Within ωB97X-D3(BJ), the gas-phase reaction SiBr$_{4}$ + CH$_{3}$CH(CH$_{3}$)OH → SiBr$_{3}$OCH(CH$_{3}$)$_{2}$ + HBr is found to have a bond length r(Si–Br) (reactant 1, reacting bond) of 2.18 Å, a Mayer bond order of the first reactant's reacting silicon–bromine bond of 1.26, an atomic charge of Si in the first reactant from Hirshfeld population analysis of 0.25 e, a d(H–O) of the reacting bond in the second reactant of 0.96 Å and a Mayer bond order (MBO) of the reactive H–O bond in the second reactant of 0.98.